First-principles data

Q: What does PBE+D4 give for In3AlGa2P6 [P31m]?
A: The hole mass (harmonic mean over directions) is 0.238 m_e.

Task: estimate the GFN1-xTB (tight binding) result for WSeS [P-6m2].
Answer: hole mass (harmonic mean over directions) 0.723 m_e